Calculated properties

## Si (Fd-3m), interstitial He at the Lomer edge dislocation, Burgers vector 1/2⟨110⟩, line along ⟨110⟩, glide plane (001), core structure: 5/7 ring, one defect per 15.4 Å of line
HSE06 on r2SCAN geometries results
remark: the same calculation in r2SCAN missed its lab check; the crystal between the cell's cores is strongly sheared
binding energy to the dislocation (positive = attractive) at a Fermi level 0.23 eV above the VBM: 0.66 eV
binding energy to the dislocation (positive = attractive) at a Fermi level 0.93 eV above the VBM: 0.66 eV